formula & system & theory & remark & passivation reaction energy (negative if exothermic) exchanging atoms with O2 molecules and grey As (Fermi level at mid-gap of In0.5Ga0.5As) [eV] \\
\hline
an As dangling bond (backed by two Ga and one In) with O in place of the As near the interface of Al2O3 on In0.5Ga0.5As(110) & 1.0 Å into the In0.5Ga0.5As from interface 2, the lower (110) face of In0.5Ga0.5As against Al2O3 & HSE06 & one site in one model; a nearby site is lower; a lower state of another sort isn't counted; includes a wider rearrangement of the stack; not checked against measurements & -2.12 \\